First-principles data

## Sr<sub>6</sub>CaZr(BO<sub>3</sub>)<sub>6</sub> (space group #148)
DFT (r2SCAN) results
mean electron mass: 12.00 m_e